PET-MAD-S 1.6 (machine-learned potential) predicts that Mg$_{3}$VRh$_{4}$ [R$\bar{3}$m] has a formation energy of -0.57 eV/atom.
PBEsol predicts that Au$_{4}$CuSi [P4/mmm] has a resistivity times mean free path, ρλ (along c) of 9.191 10⁻¹⁶ Ω m².